Task: estimate the r2SCAN+U result for Zn₁₀Ni₃O₁₆ (zinc nickel oxide) (space group #10).
Answer: ΔH_f -1.33 eV per atom

Task: estimate the r²SCAN result for Rh5Ge3 (space group Pbam).
Answer: ΔH_f -0.47 eV per atom

Task: estimate the r²SCAN result for intermetallic Li₂La₂Pr₄Ga (space group #139).
Answer: ΔH_f -0.12 eV per atom

Q: What does HSE06+D3 give for HfI₂ (hafnium iodide) (space group #194)?
A: The ΔH_f is -0.87 eV per atom.